Calculated properties

r²SCAN gives a free-standing (11-20) slab, 0.68 nm thick, of Ru in P6$_{3}$/mmc (5 atomic layers, with 5 Cl atoms/nm² adsorbed in an ordered layer on the top face, 300 K, current along [0001], by projection on atomic spheres) (remark: magnetic here, unlike the bulk, perhaps spuriously; functionals differ widely on its moments) a ballistic conductance projected onto the Cl adsorbate, normalized to the total of 1.1 %, a relative contribution of atomic layer 1 from the top to the ballistic conductance of 18.8 %, a relative contribution of atomic layer 2 from the top to the ballistic conductance of 17.0 %, a relative contribution of atomic layer 3 from the top to the ballistic conductance of 19.1 %, a relative contribution of atomic layer 4 from the top to the ballistic conductance of 18.4 % and a relative contribution of atomic layer 5 from the top to the ballistic conductance of 25.7 %.
PBE0-D3(BJ)/SMD//B3LYP-D4 gives the aqueous oxidation of the Si-Si bond of SiH-Si at a corner of a ten-atom cage cut from silicon and capped with H, as on a (111) face (a cluster model of silicon) by peracetic acid with HF (3 further explicit waters, etchant at 1 mol/L, its parts already together, multistep oxidation) (remark: this method missed its lab check; the change with temperature is unreliable) a log10 of the Eyring rate constant per bond (s⁻¹) at 80 °C and 1 M preassociated etchant of -4.4.
r²SCAN with HSE06 band edges predicts that a tantalum interstitial (Ta$_{i}$) in magnesium zinc selenide MgZn$_{7}$Se$_{8}$ in F-43m (an ordered alloy, with the pure elements as reservoirs) (remark: a lower state may be missing; not checked against measurements) has a defect formation energy with E$_{F}$ halfway between the VBM and CBM of 3.45 eV and a ground-state defect charge for E$_{F}$ − E$_{V}$ = E$_{g}$/2 of 2 e.
harmonic transition-state theory on rev-vdW-DF2 predicts that the reaction SiH(CH3)3* → SiH(CH3)2* + CH3* on Ir(111) precovered with 7.8 CH3 per nm² (1.03 nm² cell) (remark: this method missed its lab check on clean surfaces' barriers; only an estimate, as no saddle converged; may be too fast, as any rise to the separated fragments isn't counted) has a log10 of the rate constant of the forward reaction in s⁻¹ at 200 °C of -19.5, a log10 of the rate constant of the forward reaction in s⁻¹ at 300 °C of -14.2, a log10 of the rate constant of the forward reaction in s⁻¹ at 400 °C of -10.4 and a log10 of the probability of reaction per impinging gas molecule at 300 °C, provided the layer does not block it of -27.1.
G0W0@ωB97X-D3(BJ)//ωB97X-D3(BJ) predicts that gaseous La(OH)(OEt)2 (name: diethoxo(hydroxo)lanthanum) (remark: not checked against measurements) has a vertical ionization energy from occupied level 7 (counted from the HOMO, degenerate levels as one) of 14.6 eV, a vertical ionization energy from occupied level 8 (counted from the HOMO, degenerate levels as one) of 14.7 eV, a vertical ionization energy from occupied level 9 (counted from the HOMO, degenerate levels as one) of 15.0 eV, a vertical ionization energy from occupied level 10 (counted from the HOMO, degenerate levels as one) of 15.5 eV, a vertical ionization energy from occupied level 11 (counted from the HOMO, degenerate levels as one) of 19.4 eV and a vertical ionization energy from occupied level 12 (counted from the HOMO, degenerate levels as one) of 23.0 eV.
r²SCAN ΔSCF on r²SCAN+rVV10 geometries gives an F atom (in C5HF6O2; bonded to C; one of 6 alike) of reacted hexafluoroacetylacetone (enol) (split into C5HF6O2 (on Cu) and H (on O)) on clean Cu$_{2}$O(111) (coverage 0.81 per nm²) (remark: its lab check passed, but had no case like this; another termination may be more stable; the surface is metastable, as it has a lower form; includes a rearrangement of the slab; other products may be lower; less sure, as electrons probably drifted into a level that the hole pulls down) a binding energy E$_{b}$ of the fluorine 1s level with respect to the vacuum level of the surface without adsorbates (calibrated to one measured line) of 693.02 eV.
PBEsol ΔSCF on r²SCAN geometries gives Hf on Zr's site next to a vacancy of O in monoclinic ZrO2 in P21/c (charge +2, on the O site with 3 Zr at 2.05 to 2.16 Å, atom: Hf with 6 O at 2.02 to 2.14 Å, part of the defect) (remark: such values missed their lab check, which had only other elements; the frozen core may make Hf's shifts 10 to 20% too large) a Hf 4f XPS chemical shift vs. Hf on the Zr site (q = 0) of 0.46 eV.
harmonic transition-state theory on RPBE//rev-vdW-DF2 predicts that WOF$_{4}$(a) → WF$_{4}$(a) + O(a) on Si-terminated t-WSi$_{2}$(112) predosed to a coverage of 6.4 Cl atoms/nm² (1.24 nm² cell) (remark: the layer has a lower arrangement that the search missed; the saddle has no imaginary mode on a rigid slab; the surface itself rearranges; may include a further rebuilding of the surface; may be too fast, as any rise to the separated fragments isn't counted) has a log10 of the probability of reaction per impinging gas molecule at 300 °C, provided the layer does not block it of -33.8.
r²SCAN predicts that diffusion of the pair of substitutional Si and a vacancy on Rh sites along the Σ5 (310)[001] symmetric tilt grain boundary in CsCl-type RhAl (remark: not checked against measurements; a path might leave an antisite behind) has an E$_{m}$ along [1-30] of 4.85 eV, a lowest-direction migration energy relative to bulk of -1.87 eV and a migration barrier in the easiest direction minus the bulk's, plus the segregation energy of -4.49 eV.
HSE06 predicts that a complex of titanium on the silicon site and a carbon self-interstitial (Ti$_{Si}$–C$_{i}$) in 4H-SiC in P6$_{3}$mc (4H polytype, charge +1, spin 1/2, on the quasi-cubic site of Si, about Cs symmetry, nucleus: Si with 4 C at 1.78 to 1.86 Å, 2.79 Å from the atom with the most spin) (remark: this charge is never the stable one; the isotropic part lacks core polarization) has a ²⁹Si a$_{iso}$ of -55.9 MHz and a silicon-29 dipolar hyperfine coupling constant (A∥ − A$_{iso}$)/2 of -11.5 MHz.
rev-vdW-DF2 gives the band of the antisymmetric Ge-H stretch of GeH3 bonded to Si (2 modes per cell) at the reacting site after the step Ge2H6(g) → GeH3* + GeH3* (at the two atoms of one dimer (bare Si and bare Sn)) on otherwise H-covered Si(001)-2×1 (2.4 nm² cell) (remark: not checked against measurements; the product may have lower forms) an IR intensity per cell with the field normal to the surface of 15 km/mol.
HSE06 on r²SCAN geometries predicts that an O atom (bonded to 2 In and 1 Ga; 2.88 Å from the defect) at interstitial H (charge -1; as H on metal; nearest metals In at 1.8 Å, In at 2.1 Å, Ga at 2.7 Å, Ga at 2.8 Å and In at 3.2 Å) in amorphous In-Ga-Zn oxide (In:Ga:Zn = 2:3:1) (remark: such values missed their lab check; a learned potential made the glass; the structure isn't a minimum in HSE06; usually not the lowest form at this charge; includes a lasting rearrangement of the glass) has a ¹⁷O NMR quadrupolar coupling parameter C_Q of 4.99 MHz.